Calculated properties

## tetragonal AgAlSi₂As₄ in I4̄, temperature: 300, grain: 50
HSE06 results
largest principal value of the lattice thermal conductivity tensor at room temperature (HSE06, phonon BTE): 13.25 W/mK
average lattice thermal conductivity without isotope scattering at room temperature from the Boltzmann transport equation using HSE06: 12.52 W/mK
relative weight of the four-phonon channel in the scattering of phonons that carry heat, from HSE06-based Boltzmann transport at room temperature: 12.7 %
phonon MFP at 50% of cumulative κL at room temperature from the HSE06 Boltzmann transport equation: 261.7 nm
HSE06 lattice thermal conductivity in the a direction at room temperature from the phonon BTE: 13.25 W/mK
lattice thermal conductivity κb at room temperature from HSE06 BTE calculations: 13.25 W/mK

## tetragonal Cu₂BeSiS₄ in I4̄, temperature: 300
HSE06 results
largest principal value of the lattice thermal conductivity tensor at room temperature (HSE06, phonon BTE): 7.04 W/mK
average lattice thermal conductivity without isotope scattering at room temperature from the Boltzmann transport equation using HSE06: 6.82 W/mK
relative weight of the four-phonon channel in the scattering of phonons that carry heat, from HSE06-based Boltzmann transport at room temperature: 12.4 %
phonon MFP at 50% of cumulative κL at room temperature from the HSE06 Boltzmann transport equation: 212.0 nm
HSE06 lattice thermal conductivity in the a direction at room temperature from the phonon BTE: 6.66 W/mK
lattice thermal conductivity κb at room temperature from HSE06 BTE calculations: 6.66 W/mK

## NaCuO2 in C2/m, temperature: 300
HSE06 results
largest principal value of the lattice thermal conductivity tensor at room temperature (HSE06, phonon BTE): 38.82 W/mK
average lattice thermal conductivity without isotope scattering at room temperature from the Boltzmann transport equation using HSE06: 17.10 W/mK
relative weight of the four-phonon channel in the scattering of phonons that carry heat, from HSE06-based Boltzmann transport at room temperature: 17.0 %
phonon MFP at 50% of cumulative κL at room temperature from the HSE06 Boltzmann transport equation: 20.4 nm
HSE06 lattice thermal conductivity in the a direction at room temperature from the phonon BTE: 4.50 W/mK
lattice thermal conductivity κb at room temperature from HSE06 BTE calculations: 38.82 W/mK

## trigonal CuZn₂Te₂I in P3m1, temperature: 300
HSE06 results
largest principal value of the lattice thermal conductivity tensor at room temperature (HSE06, phonon BTE): 3.58 W/mK
average lattice thermal conductivity without isotope scattering at room temperature from the Boltzmann transport equation using HSE06: 3.31 W/mK
4ph share of heat-carrying phonon scattering at room temperature in HSE06: 21 %
phonon MFP at 50% of cumulative κL at room temperature from the HSE06 Boltzmann transport equation: 87.3 nm
HSE06 lattice thermal conductivity in the a direction at room temperature from the phonon BTE: 3.58 W/mK
lattice thermal conductivity κb at room temperature from HSE06 BTE calculations: 3.58 W/mK

## CaCo2O4 in P21/m, temperature: 300
HSE06 results
largest principal value of the lattice thermal conductivity tensor at room temperature (HSE06, phonon BTE): 41.57 W/mK
average lattice thermal conductivity without isotope scattering at room temperature from the Boltzmann transport equation using HSE06: 32.22 W/mK
relative weight of the four-phonon channel in the scattering of phonons that carry heat, from HSE06-based Boltzmann transport at room temperature: 3.0 %
phonon MFP at 50% of cumulative κL at room temperature from the HSE06 Boltzmann transport equation: 52.0 nm
HSE06 lattice thermal conductivity in the a direction at room temperature from the phonon BTE: 41.57 W/mK
lattice thermal conductivity κb at room temperature from HSE06 BTE calculations: 37.81 W/mK

## triclinic CuSiF₆ in P1̄, temperature: 300
HSE06 results
remark: without scattering by spins
largest principal value of the lattice thermal conductivity tensor at room temperature (HSE06, phonon BTE): 4.87 W/mK
average lattice thermal conductivity without isotope scattering at room temperature from the Boltzmann transport equation using HSE06: 3.63 W/mK
HSE06 lattice thermal conductivity in the a direction at room temperature from the phonon BTE: 3.41 W/mK
lattice thermal conductivity κb at room temperature from HSE06 BTE calculations: 3.47 W/mK
c-axis lattice thermal conductivity at room temperature from the Boltzmann transport equation with HSE06: 4.84 W/mK

## tetragonal RbCuO in I4/mmm, temperature: 300
HSE06 results
largest principal value of the lattice thermal conductivity tensor at room temperature (HSE06, phonon BTE): 1.48 W/mK
average lattice thermal conductivity without isotope scattering at room temperature from the Boltzmann transport equation using HSE06: 1.46 W/mK
relative weight of the four-phonon channel in the scattering of phonons that carry heat, from HSE06-based Boltzmann transport at room temperature: 13.4 %
phonon MFP at 50% of cumulative κL at room temperature from the HSE06 Boltzmann transport equation: 13.3 nm
HSE06 lattice thermal conductivity in the a direction at room temperature from the phonon BTE: 1.45 W/mK
lattice thermal conductivity κb at room temperature from HSE06 BTE calculations: 1.45 W/mK

## AgGa2Si2AsP4 in C2
HSE06 results
largest principal value of the lattice thermal conductivity tensor at room temperature (HSE06, phonon BTE): 12.56 W/mK
HSE06 lattice thermal conductivity for 50 nm grains normalized to the bulk value at room temperature: 23 %